DFT results

r²SCAN+rVV10 predicts that a Cl atom (bonded to Cl, and to Hf of the surface) of intact adsorbed Cl2 on hydroxylated monoclinic HfO2(-111), with 2.3 terminal OH and 2.3 bridging OH per nm² (coverage 0.76 per nm²) has a bond length Cl-Cl of 2.09 Å, a bond length Cl-Hf (to the surface) of 3.08 Å and a height above the adsorbate-free surface's top heavy atom of 1.0 Å.
r²SCAN+rVV10 gives a Cl atom (bonded to Cl) of intact adsorbed Cl2 on clean α-Al₂O₃(0001) surface (adsorbed at a surface density of 0.73 × 10¹⁴ per cm²) (remark: at best metastable, as a reacted form is lower) a bond length Cl-Cl of 2.07 Å and a height above the adsorbate-free surface's top heavy atom of 4.1 Å.